Sc3In5N8 in Cmm2 | AM05 (remark: doubtful: it includes the strain energy of another functional's geometry) | formation enthalpy -0.57 eV per atom
W2S3Se in P3m1 | PET-OMat-S (machine-learned potential) (remark: doubtful: it includes the strain energy of another functional's geometry) | formation enthalpy -0.46 eV per atom
ZrSiO4 in Cmc21 | DFT-PBE | formation enthalpy -2.96 eV per atom; vs experiment: ZrSiO4 (zircon, I41/amd): formation enthalpy = -2023.8 kJ/mol, or -3.4959 eV/atom (298 K)
Sn3GeO4 in Cm | SevenNet-0 (machine-learned potential) (remark: doubtful: it includes the strain energy of another functional's geometry) | formation enthalpy -1.17 eV per atom
RhCo in Pm-3m | DFT-PBE (remark: doubtful: it includes the strain energy of another functional's geometry) | formation enthalpy 0.18 eV per atom
Pb2Si4C5Ge in P3m1 | PET-MAD-S 1.6 (machine-learned potential) (remark: doubtful: it includes the strain energy of another functional's geometry) | formation enthalpy 0.35 eV per atom
Re3TaS4Te4 in R3m | DFT-PBEsol | formation enthalpy -0.50 eV per atom
IrLaGe3 in I4mm | r2SCAN+rVV10 (remark: doubtful: it includes the strain energy of another functional's geometry) | formation enthalpy -0.80 eV per atom
CuW in R-3m | DFT-r2SCAN | formation enthalpy 0.47 eV per atom
SnSi3O8 in Fmm2 | DFT-PBEsol | formation enthalpy -2.46 eV per atom
Au2Rh2CTe in P4mm | PET-OMat-S (machine-learned potential) (remark: doubtful: it includes the strain energy of another functional's geometry) | formation enthalpy 0.63 eV per atom
ZnFe2La7 in P4/mbm | DFT-PBE | formation enthalpy 0.00 eV per atom
Sn2BiNbO6 in Pmm2 | rVV10 | formation enthalpy -1.79 eV per atom
YN in F-43m | DFT-PBEsol | formation enthalpy -1.58 eV per atom; vs experiment: YN (fcc, Fm-3m): formation enthalpy = -71.5 kcal/mol (298 K)
Hf2Au3Ga3 in Amm2 | DFT-PBEsol | formation enthalpy -0.43 eV per atom
TlInSSe in R3m | SevenNet-l3i5 (machine-learned potential) | formation enthalpy -0.52 eV per atom
InGaS2Te in Imm2 | PET-MAD-S 1.6 (machine-learned potential) | formation enthalpy -0.70 eV per atom
MoWNb2 in Pmm2 | MACE-MPA-0 (machine-learned potential) | formation enthalpy -0.06 eV per atom
Hf2GeSiO8 in I-4m2 | LAK | formation enthalpy -3.24 eV per atom
Sc3BiSe3Te3, isolated sheet | DFT-PBEsol | formation enthalpy -1.10 eV per atom
SnGe in P2/c | DFT-PBE | formation enthalpy 0.16 eV per atom
FeTe2 in P63/mmc | MACE-MPA-0 (machine-learned potential) (remark: doubtful: it includes the strain energy of another functional's geometry) | formation enthalpy -0.01 eV per atom; vs experiment: FeTe2 (ε, Pnnm): formation enthalpy = -17.3 kcal/mol (298 K)
MoWS2Te2 in P-6m2 | DFT (LDA) | formation enthalpy -0.58 eV per atom
IrTiGe2 in Pmn21 | DFT-PBEsol | formation enthalpy -0.47 eV per atom
NbHfO4 in Pmmn | MACE-MPA-0 (machine-learned potential) | formation enthalpy -3.08 eV per atom
Al2Cu3Rh3 in R-3m | DFT-PBEsol (remark: doubtful: it includes the strain energy of another functional's geometry) | formation enthalpy -0.25 eV per atom
Cd6SSe5 in P3m1 | vdW-DF-cx | formation enthalpy -0.58 eV per atom
VTa2C3 in Immm | DFT-PBEsol | formation enthalpy -0.58 eV per atom
SnZr2Sr3O9 in P4/mmm | TPSS | formation enthalpy -2.98 eV per atom
Zn2HgTe3 in P3m1 | DFT-PBEsol | formation enthalpy -0.28 eV per atom
Be2Li2GeS in P4mm | DFT (LDA) | formation enthalpy -0.49 eV per atom
Nb3ReS4Se4 in P3m1 | rev-vdW-DF2 | formation enthalpy -0.85 eV per atom